Y8Zn2In (C2/m, monoclinic) by GGA-PBEsol → mean density of states in a window of roughly ±0.4 eV centred on EF 0.942 states/eV per atom
TiMo5Al2 (P-4m2, tetragonal) by r²SCAN+SOC → mean density of states in a window of roughly ±0.4 eV centred on EF 0.595 states/eV per atom
Ti5Sn3 (P63/mcm, hexagonal), substitutional Sb on the Sn site, substituted fraction x = 1/12 by DFT-LDA → mean density of states in a window of roughly ±0.4 eV centred on EF 0.981 states/eV per atom
Y2Co4Si3P (P4mm) by HSE06 hybrid DFT → mean density of states in a window of roughly ±0.4 eV centred on EF 0.299 states/eV per atom, largest atomic spin magnetic moment 0.905 μB
Sc4Rh7Ge6 (Im-3m) by r²SCAN+D3(BJ)+SOC → mean density of states in a window of roughly ±0.4 eV centred on EF 0.406 states/eV per atom
Co3Cu4 (R-3m), Ni substituting for Co (site 2 of 2), 8.33% Ni by r2SCAN meta-GGA → mean density of states in a window of roughly ±0.4 eV centred on EF 0.578 states/eV per atom, spin polarisation in the vicinity of the Fermi level -48.30 %, net μ_spin per cell 20.13 μB, largest atomic spin magnetic moment 1.942 μB
Yb2Si2O7 (C2/m), N substituting for O (site 1 of 3), 14.3% N by r²SCAN+rVV10 → mean density of states in a window of roughly ±0.4 eV centred on EF 0.448 states/eV per atom
ZrPt6Sn (P4/mmm, tetragonal), substitutional Si on the Sn site, substituted fraction x = 1/4 by GGA-PBEsol → mean density of states in a window of roughly ±0.4 eV centred on EF 0.319 states/eV per atom